First-principles data

formula & system & functional & remark & ¹¹⁵In NQCC (C_Q) [MHz] & asymmetry η_Q of the quadrupole coupling tensor \\
\hline
amorphous InGaZnO4 of low density (5.24 g/cm³) & In atom (bonded to 5 O; 3.50 Å from the defect) at interstitial H (charge +1; as a hydroxyl; nearest metals Zn at 2.4 Å, In at 2.6 Å, Zn at 2.6 Å, Zn at 2.8 Å and In at 2.9 Å) & r²SCAN & such values missed their lab check, which had only other elements; a learned potential made the glass; the sign means little, as η is near 1 & -213 & 0.99 \\